We ran transition-state theory on HSE06-D3(BJ)//r2SCAN+rVV10 with a ωB97M-V cluster correction on the reaction BCl3(g) + H* → BCl2* + HCl(g) (exchange with a surface group; the two bonds swap partners) at a surface Si atom on Si(111) with hydrogen termination (A_cell = 1.15 nm²) (remark: not checked against measurements) and found that its log10 of the reaction rate per free site (s⁻¹) from the gas phase at 1 Torr and 400 °C is -9.7, its log10 of the reaction rate per free site (s⁻¹) from the gas phase at 1 Torr and 600 °C is -6.9, its log10 of the reaction rate per free site (s⁻¹) from the gas phase at 1 Torr and 800 °C is -5.1, its log10 of the reaction rate per free site (s⁻¹) from the gas phase at 1 Torr and 1000 °C is -3.8, its log10(k/s⁻¹) from the adsorbed state at 400 °C is -1.3 and its log10(k/s⁻¹) from the adsorbed state at 600 °C is 1.8.